Task: estimate the HSE06 on r²SCAN+rVV10 geometries result for a free-standing Hf₀.₅Zr₀.₅O₂ slab (parent phase: monoclinic P21/c, orientation: (101), cation layers: 5) (Hf and Zr in alternate planes, bare) (remark: not checked against measurements; the k-mesh can miss a band edge).
Answer: electron affinity (from the bulk band edge, face with the higher vacuum level) 2.67 eV and electron affinity (from the bulk band edge, face with the lower vacuum level) 1.92 eV

Q: What does one-shot HSE06 on r²SCAN+rVV10 orbitals and geometries give for an unsupported 4-cation-layer (100) slab cleaved from ferroelectric o-HfO₂ (Pca21) (polar axis c, with 2 H2O taken up on each face per 25 Å² cell) (remark: not checked against measurements; sensitive to the arrangement of H; the k-mesh can miss a band edge)?
A: The electron affinity (from the bulk band edge, mean of both faces) is 0.38 eV.

Q: What does one-shot HSE06 on r²SCAN+rVV10 orbitals and geometries give for a free-standing (110) film of 4 cation layers cut from rutile (P42/mnm) TiO2 (2×1 cell, with 1 H2O taken up on each face per 38 Å² cell) (remark: not checked against measurements; sensitive to the arrangement of H; one-shot gaps come out too wide in this compound; the k-mesh can miss a band edge)?
A: The electron affinity (mean of both faces) is 3.21 eV and the calculated band gap (counting any surface states) is 4.1 eV.

Task: estimate the r²SCAN+rVV10 result for a T-phase (P42/nmc) ZrO₂ (001) film with 5 layers of metal ions and vacuum on both sides (indexed on a 3.6 × 3.6 × 5.2 Å cell, bare) (remark: not checked against measurements; the k-mesh can miss a band edge).
Answer: electron affinity (from the bulk band edge, mean of both faces) 3.50 eV